formula, space group, method, remark, result
BiAlS3, P2_1/c, r2SCAN with spin–orbit coupling, -, "undoped conductivity over relaxation time (best conducting, 900 K) 8.8e-05 ×10¹⁸ per Ω m s; undoped conductivity over relaxation time (second, 900 K) 7.2e-05 ×10¹⁸ per Ω m s; undoped conductivity over relaxation time (third, 900 K) 4.6e-05 ×10¹⁸ per Ω m s"
HoNiSb, F-43m, r2SCAN with spin–orbit coupling, "The undoped crystal's own electrons and holes change the coefficient by 10 μV/K or more up to 10¹⁹ per cm³ at 600 K and up to 10²⁰ at 900 K, and the second set's often at heavier doping and lower temperature too. Those values hang on the gap, and on giving electrons and holes the same relaxation time. In the DFT code and without spin-orbit coupling, HSE06 gives these bands a gap of 0.44 eV", undoped conductivity over relaxation time (300 K) 0.0028 ×10¹⁸ per Ω m s; undoped conductivity over relaxation time (600 K) 0.33 ×10¹⁸ per Ω m s; undoped conductivity over relaxation time (900 K) 2.0 ×10¹⁸ per Ω m s
β-gold monoselenide, C2/m, r2SCAN with spin–orbit coupling, "The undoped crystal's own electrons and holes change the coefficient by 10 μV/K or more up to 10²⁰ per cm³ at 300 K, up to 10²⁰ at 600 K and up to 10²⁰ at 900 K, and the second set's often at heavier doping and lower temperature too. Those values, of which some even have their sign reversed, hang on the overlap, and on giving electrons and holes the same relaxation time. r2SCAN can close a real gap. HSE06 gives these bands a gap of 0.15 eV", "undoped conductivity over relaxation time (best conducting, 300 K) 11 ×10¹⁸ per Ω m s; undoped conductivity over relaxation time (best conducting, 600 K) 19 ×10¹⁸ per Ω m s; undoped conductivity over relaxation time (best conducting, 900 K) 27 ×10¹⁸ per Ω m s; undoped conductivity over relaxation time (second, 300 K) 8.5 ×10¹⁸ per Ω m s; undoped conductivity over relaxation time (second, 600 K) 15 ×10¹⁸ per Ω m s; undoped conductivity over relaxation time (second, 900 K) 23 ×10¹⁸ per Ω m s"
CuInZrSe3, Cmcm, r2SCAN with spin–orbit coupling, "The undoped crystal's own electrons and holes change the coefficient by 10 μV/K or more up to 10¹⁹ per cm³ at 600 K and up to 10²⁰ at 900 K, and the second set's often at heavier doping and lower temperature too. Those values hang on the gap, and on giving electrons and holes the same relaxation time. r2SCAN usually makes a gap too narrow. HSE06 gives these bands a gap of 0.78 eV", "undoped conductivity over relaxation time (a, 300 K) 0.00062 ×10¹⁸ per Ω m s; undoped conductivity over relaxation time (a, 600 K) 0.19 ×10¹⁸ per Ω m s; undoped conductivity over relaxation time (a, 900 K) 1.6 ×10¹⁸ per Ω m s; undoped conductivity over relaxation time (b, 300 K) 0.00030 ×10¹⁸ per Ω m s; undoped conductivity over relaxation time (b, 600 K) 0.058 ×10¹⁸ per Ω m s; undoped conductivity over relaxation time (b, 900 K) 0.40 ×10¹⁸ per Ω m s"